Simulation summary

Formula & Symmetry & Functional & D(E) averaged from about 0.4 eV below to about 0.4 eV above EF [states/eV per atom] \\
\hline
GaPd2Pt & Fmmm, #69 & r2SCAN & 0.551 \\